* bare Si₀.₅Ge₀.₅(100) with buckled dimers (p(2×2)), etch step CH3F(g) → CH3 (on 1 Ge) + F (on 1 Si) (CH3F breaking its C-F bond), 1.22 nm² cell: r2SCAN+rVV10 (remark: one random arrangement of the alloy) change in the cell's outward dipole (at the transition state, from the surface before the step) 0.25 e Å, Hirshfeld charge of the reacting Ge atom (at the transition state) -0.08 e, Hirshfeld charge of the reacting Si atom (at the transition state) 0.12 e, Hirshfeld charge of the reacting C atom (at the transition state) 0.03 e, Hirshfeld charge of the reacting F atom (at the transition state) -0.07 e, change in the cell's outward dipole (with the products adsorbed, from the surface before the step) 0.03 e Å
* third transition state in the aqueous cleavage of the Si-O bond of Si(OH)3-OAl(OH)2(H2O) (a cluster model of a silicate of Al) by water (helped by H3PO4), 3 further explicit waters, etchant at 1 mol/L, associative path; at this point: Si-O breaks: B3LYP-D4/C-PCM Si-O distance (bond to the leaving group) 2.253 Å, magnitude of the imaginary frequency 159 cm-1
* In-Ga-Zn oxide (amorphous, 5:1:3 metal atomic ratio), Ga atom (bonded to 5 O; 3.05 Å from the defect) at interstitial H (charge -1; as a hydroxyl; nearest metals Zn at 2.5 Å, Zn at 2.8 Å, In at 2.8 Å, In at 2.8 Å and Zn at 2.8 Å): LAK on r2SCAN geometries (remark: such values missed their lab check; a learned potential made the glass; it may ionize in a larger cell; metals trap two of the electrons, and in HSE06 such forms are almost never as stable as charge +1; includes a lasting rearrangement of the glass) quadrupole coupling C_Q of ⁷¹Ga -14.1 MHz
* amorphous HfSiO₄ network, reaction Hf-O + H2S → Hf-SH + H-O of one molecule with one Hf-O bond, at one 2.09 Å bond picked for a low transition state, with the attacked Hf bonded to 6 O, and the leaving O to 3 Hf at angles of 97° and 151° to the bond: r2SCAN+rVV10 (remark: a learned potential made the glass) zero-point correction to the energy of the molecule beside the bond before it reacts (relative to the free gas and the empty glass) 0.10 eV
* monoclinic ZrO₂ (P2₁/c, #14), C_O-Ti_Zr associate, charge +1, spin 1/2, on the O site with 3 Zr at a mean 2.09 Å, about C1 symmetry, nucleus: Ti with 1 C at 1.97 Å and 6 O at 1.98 to 2.28 Å, part of the defect, 1.97 Å from the atom with the most spin: DD-PBE0 on HSE06 geometries (remark: transition-metal guests' couplings missed their lab check; this charge is never the stable one; the orbital term is left out, and may be large) axial ⁴⁷Ti hyperfine coupling b (A∥ = a + 2b) 2.54 MHz
* zincblende GaAs (F4̄3m, #216), Cu_Ga-Si_As associate, in its lowest form at each charge: HSE (remark: the pair may not be bound) transition level above the valence band top at a hydrostatic volume change of -1.5% (-2/-3) 1.366 eV, transition level above the valence band top at -2% biaxial strain in the (001) plane in the most favourable orientation (-2/-3) 1.312 eV
* C_i near the SiO₂/4H-SiC(112̄0) interface, 2.5 Å into the amorphous SiO2 from interface 2, bonded to 2 O + 1 Si at charge +2, bonded to 2 O + 1 Si at charge -2, Fermi level at the VBM of 4H-SiC, against graphite: HSE (remark: one site in one model; includes a wider rearrangement of the stack; its rebonding leaves an atom further out short of a bond; the defect moves or rebonds away from this site; not converged with the cell's size; not checked against measurements) formation energy (charge +2) 2.39 eV
* hydroxylated monoclinic HfO2(-111), with 2.3 terminal OH and 2.3 bridging OH per nm², reaction O-TiCl3* + H2O → O-TiCl2(OH)* + HCl (co-reactant's ligand exchange; following O-H* + TiCl4 → O-TiCl3* + HCl; the grafted Ti is bonded to two O of the surface), 1.31 nm² cell: r2SCAN+rVV10 highest occupied level of the slab (before the step, relative to vacuum) -7.77 eV, lowest unoccupied level of the slab (before the step, relative to vacuum) -4.37 eV, highest occupied level of the slab (after the step, with any gaseous product gone, relative to vacuum) -7.09 eV, lowest unoccupied level of the slab (after the step, with any gaseous product gone, relative to vacuum) -3.14 eV